Calculated properties

Within r2SCAN, calcium replacing strontium in tausonite (SrTiO<sub>3</sub>) (on 1 of 8 sublattice sites) (remark: doubtful: the cell's symmetry or starting geometry may have kept it from a lower structure) is found to have a ⟨d⟩ from the doped site to its 12 NNs of 2.742 angstrom.
Within PBE, tin replacing lead (next to 10 Pb and 2 Sb) in lead antimonide (Pb<sub>4</sub>Sb) (space group P-1, no. 2) (on 1 of 28 sublattice sites) (remark: doubtful: the cells may differ in a second way, such as a distortion that only some of them made, so their differences needn't come from the stated change) is found to have a ⟨d⟩ from the doped site to its 12 NNs of 3.525 angstrom.
Lanthanum replacing strontium (site 2 of 3) in Sr<sub>3</sub>ZrTiRuO<sub>9</sub> (space group P3m1, no. 156) (x_La = 11.1%) was studied in PBEsol (remark: doubtful: the cell's symmetry or starting geometry may have kept it from a lower structure), where its ⟨d⟩ from the doped site to its 12 NNs equals 2.761 angstrom.
Within r2SCAN, cadmium replacing sodium in intermetallic NaSn<sub>5</sub> (space group P-42<sub>1</sub>m, no. 113) (on 1 of 4 sublattice sites) is found to have a ⟨d⟩ from the doped site to its 12 NNs of 3.612 angstrom and an atomic volume change ΔΩ/Ω<sub>0</sub> of 0.354 %.